DFT results

When an yttrium atom occupying a nickel lattice site in fluorite-type NiSi₂ is calculated with DFT-PBEsol (remark: not checked against measurements), the ΔEf at a hydrostatic volume change ΔV/V0 = -1.5% is 309 meV, the ΔEf at a hydrostatic volume change ΔV/V0 = +1.5% is -308 meV, the formation energy relative to the unstrained crystal at -2% biaxial strain in the (001) plane is 320 meV, the formation energy relative to the unstrained crystal at +2% biaxial strain in the (001) plane is -145 meV, the ΔEf at -1% strain under uniaxial stress along [100] is 45 meV and the ΔEf at +1% strain under uniaxial stress along [100] is -25 meV.

When the vacancy-oxygen pair (Va_{Al}–O_{N}) in AlN (lowest-energy configuration for each charge state) is calculated with DFT-HSE06 (remark: the spin is unsure; not checked against measurements), the ΔE^f (q = 0, hydrostatic, ΔV/V0 = -1.5%) is 38 meV, the ΔE^f (q = 0, hydrostatic, ΔV/V0 = +1.5%) is -53 meV, the E_form(ε_biax = -2%) − E_form(ε_biax = 0), (001) plane, q = 0 is 68 meV, the E_form(ε_biax = +2%) − E_form(ε_biax = 0), (001) plane, q = 0 is -182 meV, the formation enthalpy change of the defect in charge state 0 with uniaxial loading along [100] to -1% strain, preferred orientation is -12 meV and the formation enthalpy change of the defect in charge state 0 with uniaxial loading along [100] to +1% strain, preferred orientation is -42 meV.